DFT results

Task: estimate the PBEsol (partly with r2SCAN force constants) + T-matrix and Boltzmann transport result for substitutional Se on the C site (SeC) in 3C-carborundum (defect charge +2, concentration 1e20 cm⁻³, carrier-phonon scattering not included) (remark: the same calculation in r2SCAN missed its lab check on dopants that give free carriers; the defect's scattering is probably a little low; may not be converged in the phonon mesh).
Answer: phonon thermal conductivity at 300 K with defect-induced force-constant changes but no mass difference 309 W/(m K)